Calculated properties

r2SCAN with HSE06 band edges run on half-Heusler YPdSb (F-43m), Sb vacancy, in the growth that favours it most finished: ΔEf(q = +2) with the Fermi energy at the VBM = 3.17 eV, ΔEf(q = +1) with the Fermi energy at the VBM = 2.54 eV, ΔEf(q = 0) with the Fermi energy at the VBM = 2.75 eV
r2SCAN run on wurtz-stannite Ag2CdGeS4, neutral S vacancy (V_S), 2a site (0, 0.68, 0.32), S-rich conditions finished: E_f (unrelaxed) = 2.74 eV, change in total magnetic moment = 0.0 Bohr magnetons
r2SCAN with HSE06 band edges run on YMoB4 (Pbam, orthorhombic), interstitial H (H_i), under the most favorable growth conditions for the defect finished: ΔEf(q = +1) with the Fermi energy at the VBM = 1.21 eV, ΔEf(q = 0) with the Fermi energy at the VBM = 1.73 eV
r2SCAN run on InAlN2 (Pmc21), self-trapped electron (remark: no self-trapped carrier was found) finished: EST = 0.00 eV
r2SCAN+rVV10 run on B1 LaAs finished: E_form = -1.8 eV atom⁻¹ [observed: formation enthalpy -73 kcal/mol (NaCl structure)]
r2SCAN with HSE06 band edges run on Cd4BeS5 (I-4, tetragonal), antisite Cd on the S sublattice (Cd_S), 8g position, fractional coordinates 0.08, 0.82, 0.79, growth environment where the defect forms most readily finished: ΔEf(q = +2) with the Fermi energy at the VBM = -1.21 eV
HSE06 run on beta-SnS (Cmcm), P on S's site (remark: By its imaginary polar vibration the perfect crystal would distort at 0 K, and these numbers are for the undistorted form) finished: (0/1−) charge transition level above the VBM = 0.00 eV, (0/1−) charge transition level below the CBM = 0.56 eV
r2SCAN run on Sc3Fe2Si3 (Cmcm, orthorhombic), neutral Si vacancy (V_Si), 8f site at (0, 0.11, 0.04), Si-rich conditions finished: E_form = 3.3 eV
r2SCAN with HSE06 band edges run on langasite-type La3Ga5SnO14, Cr incorporated on the Sn sublattice (Cr_Sn) (remark: By its imaginary polar vibration the perfect crystal would distort at 0 K, and these numbers are for the undistorted form) finished: (2+/1+) charge transition level above the VBM = 1.33 eV, (2+/1+) charge transition level below the CBM = 3.85 eV, (1+/0) charge transition level above the VBM = 1.77 eV, (1+/0) charge transition level below the CBM = 3.40 eV, (0/1−) charge transition level above the VBM = 2.65 eV, (0/1−) charge transition level below the CBM = 2.53 eV
HSE06 run on SrSe2F10 (C2/c), (111) surface, ending in F over half a plane of F, F (out of SeF2), half a plane of F, half a plane of F, SeF (out of SeF2), half a plane of F, Se and Sr, from the bulk band edges finished: ionisation energy = 10.2 eV
r2SCAN+U run on rutile MoO2 finished: m(Mo) = 1.24 Bohr magnetons, m(O) = -0.06 Bohr magnetons
r2SCAN run on Ca2MgWO6(10-1) slab (P2_1/c, monoclinic), terminated by O over O finished: surface energy γ = 1.3 J/m2